First-principles data

The band of the Hf-O stretch of O bonded to two Al and Hf (mixed with the Al-O stretch of O bonded to two Al and Hf; one mode per cell) at the reacting site before the step O-H* + O-HfCl3* → (O)2HfCl2* + HCl (earlier: HfCl4 binds at O-H and loses Cl as HCl) on hydroxylated α-Al2O3(0001) surface with 15.3 bridging OH groups per nm² (A_cell = 1.4 nm²) was studied in r2SCAN+rVV10, where its mean internuclear distance r of the bonds taking part in the stretch equals 1.979 angstrom, its axial component of the bond's Cartesian interatomic force constant equals 14.5 eV/Å² and its contrib. of named motion to band equals 44 %.
B on Al's site next to Mg on Al's site in wurtzite AlN [P63mc] (charge +1, spin 1, about Cs symmetry, nucleus: Al with 4 N at 1.87 to 1.92 Å, 1.92 Å from the atom with the most spin) was studied in HSE06 (remark: the isotropic part lacks core polarization), where its ²⁷Al Fermi contact coupling A_iso equals -12.1 MHz and its axial part b of the aluminum-27 hyperfine interaction (A∥ = A_iso + 2b) equals 0.62 MHz.